Simulation summary

SnCd3Se4 (I4/mmm), -2% biaxial strain in the (001) plane / r2SCAN / cell volume per atom: 23.4 Å^3/atom
ordered GaAs₀.₂Sb₀.₈ (I-4) / evGW0@r2SCAN / theoretical direct gap Eg,dir: 1.021 eV; vs experiment: GaAs0.2Sb0.8 (alloy, F-43m): band gap = 0.68 eV (polycrystal, 300 K, optical)
Ir-Cu-Al compound Ir₃CuAl₄ (I4/mmm), I4/mmm configuration, 50% heteroatomic pairs / PBEsol / density of states within about 0.4 eV of the Fermi energy: 0.257 states/eV per atom / E − E(P4/mmm ordering): 1.265 meV/atom
Fe₂Si (iron silicide) (P4/mmm), antiferromagnetic order between adjacent (110) planes / PBEsol / density of states within about 0.4 eV of the Fermi energy: 0.715 states/eV per atom / maximum local spin moment: 2.502 μB / energy relative to the ferromagnetically initialized state: 22.13 meV per Fe atom